Calculated properties

| formula | symmetry | functional | electronic density of states near the Fermi level (within about 0.2 eV) [states/eV per atom] |
|---|---|---|---|
| HfZrN2 | P-6m2 | rVV10 | 0.269 |